| formula | symmetry | theory | remark | energy of formation [eV per atom] |
|---|---|---|---|---|
| ScRh₂Ag | No. 123 | BEEF-vdW | - | -0.44 |
| HfTi₂V₆Mn₃ | No. 71 | WC | doubtful: it includes the strain energy of another functional's geometry | -0.12 |
| Mn₄Rh₄BiSb₃ | No. 215 | r2SCAN | - | -0.40 |
| Hf₂TaInC | No. 123 | rev-vdW-DF2 | doubtful: it includes the strain energy of another functional's geometry | -0.40 |
| Ag10InSn | C2/m | LDA | doubtful: it includes the strain energy of another functional's geometry | 0.00 |
| Rh₂AuZn₃ | No. 65 | PBEsol | - | -0.39 |
| NbIr3 | P63/mmc | r²SCAN+rVV10 | doubtful: it includes the strain energy of another functional's geometry | -0.65 |
| Sc₂HfZn | No. 123 | PET-MAD-S 1.6 (machine-learned potential) | - | -0.18 |